Computed values

With GGA-PBE, we obtain for the (11-20) surface plane of NiCdZnSn in P3m1 (4.2 Å thick film) (remark: doubtful: it includes the strain energy of another functional's geometry) a surface energy of 0.70 J/m². Calculations on Na2K2HCl3 in I4/mmm with GGA-PBEsol yield an electron effective mass of 1.39 electron masses.